First-principles data

* indium gallium zinc oxide (InGaZnO<sub>4</sub>) (space group #10), W–vacancy complex (WIn–VIn), an ordered alloy: DFT-r2SCAN (1+/2+) level relative to the valence band maximum -0.31 eV, (0/1+) level relative to the valence band maximum 0.09 eV, (1-/0) level relative to the valence band maximum 2.13 eV
* NiAuIn2 (space group P-3m1), (10-11) surface, ending in half a plane of Ni over In: DFT-r2SCAN specific surface energy 1.1 J/m2